trigonal Ta3NbTi2C6 in P3m1, neutral vacancy on the C sublattice (V_C) (site 2 of 6), supercell of 48 atoms / HSEsol / near-Fermi-level density of states (DOS, window half-width ≈ 0.4 eV) 0.256 states/eV per atom
tetragonal Pt2Si, substitutional Ca impurity at the Pt site (Ca_Pt), 1-in-16 replacement / DFT (r2SCAN) / substitution energy 1.99 eV